Computed values

- CsK2CdF5 (Immm), neutral F vacancy (next to 1 Cd), 36-atom cell: r2SCAN largest shift of a host atom 0.361 Å
- Y3Fe4Si4 (I-43m, #217), neutral point defect Xe(i), 33-atom cell: r2SCAN largest shift of a host atom 1.615 Å
- YMn2Ge2 (I4/mmm, #139), neutral point defect Y(i), 25-atom cell: r2SCAN largest shift of a host atom 1.187 Å
- ThS2 (Fm-3m), neutral Th interstitial, 48-atom cell: r2SCAN largest shift of a host atom 0.144 Å
- Ca2Ga7Ge (P-4m2, #115), neutral point defect Ga(i), 30-atom cell: r2SCAN largest shift of a host atom 0.800 Å
- LaCr2Si2C (P4/mmm, #123), neutral point defect O(i), 24-atom cell: r2SCAN largest shift of a host atom 0.148 Å
- MgTi5 (P-6m2, #187), neutral point defect Va(Ti) (site 3 of 3), 24-atom cell: r2SCAN largest shift of a host atom 1.485 Å
- Zr2Ta3WC6 (P-3m1, #164), neutral point defect Va(Zr), 36-atom cell: r2SCAN (remark: doubtful: the cells may differ in a second way, such as a distortion that only some of them made, so their differences needn't come from the stated change) largest shift of a host atom 0.185 Å
- Hf2Se3Te (Pm, #6), neutral point defect O(i), 24-atom cell: r2SCAN+D3(BJ) largest shift of a host atom 0.934 Å
- Sr2Au2Sb (C2/m), neutral Au interstitial, 30-atom cell: r2SCAN largest shift of a host atom 0.957 Å
- Ag6TaNbS8 (P-4m2, #115), neutral point defect Cu(i), 32-atom cell: r2SCAN largest shift of a host atom 3.044 Å
- NaBa2Ta3O9 (P-3m1), neutral Ba interstitial, 30-atom cell: r2SCAN largest shift of a host atom 0.749 Å
- MnPt3Sb8 (R-3, #148), neutral point defect H(i), 24-atom cell: PBEsol (remark: not the ground state) largest shift of a host atom 0.100 Å
- BaOsCoO6 (P312, #149), neutral point defect H(i), 27-atom cell: r2SCAN largest shift of a host atom 0.237 Å
- Y3Pt12Ga (P4/mmm, #123), neutral point defect Pt(i), 32-atom cell: r2SCAN largest shift of a host atom 1.125 Å
- MgZn3S2Se2 (R3m, #160), neutral point defect Zn(i), 32-atom cell: r2SCAN largest shift of a host atom 0.321 Å